r²SCAN+rVV10 predicts that the reaction Si-H* + MoOF4 → Si-(MoOF4·H)* on Si(100)-(2×1):H with one H per dimer atom (supercell area of 1.18 nm²) has a H-Mo distance of the bond formed in the reaction, in the product geometry of 1.70 Å and an O-Si distance of the bond formed in the reaction, in the product geometry of 1.69 Å.
r²SCAN+rVV10 predicts that the reaction C3H9OSi* + H2 → C3H10OSi + H* at a full inhibitor layer of (dimethylamino)trimethylsilane (bound by SiMe3(NMe2) + H* → SiC3H9* + C2H7N; 2.7 per nm²) on amorphous MoO3, OH coverage 4.1 nm⁻² (native MoOx model) (supercell area of 1.46 nm²) (remark: one patch of a glass that a learned potential made) has a H-Mo distance of the bond formed in the reaction, in the product geometry of 1.70 Å.